Computed values

At the r²SCAN level, orthorhombic Ga₂AlNP₂ [Imm2, orthorhombic] (at 2 GPa) shows a longest P–X distance (X = first-shell neighbor) of 2.310 Å and a (V − V0)/V0 of -1.713 %. According to r²SCAN, monoclinic Ti₄PAsBiSb [P2/m, monoclinic] (-3% biaxial strain in the (001) plane) has a longest P–X distance (X = first-shell neighbor) of 2.400 Å and an εzz (z normal to the (001) plane) of 3.063 %. According to HSE, monoclinic Cs₂KRbAu₂P₂ [Pm, monoclinic] (at 2 GPa) has a longest P–X distance (X = first-shell neighbor) of 2.397 Å and a (V − V0)/V0 of -8.294 %. According to HSE, orthorhombic GaAlB₂P₄ [Amm2, orthorhombic] (-1% biaxial strain in the (001) plane) has a longest P–X distance (X = first-shell neighbor) of 2.303 Å and an εzz (z normal to the (001) plane) of 0.589 %.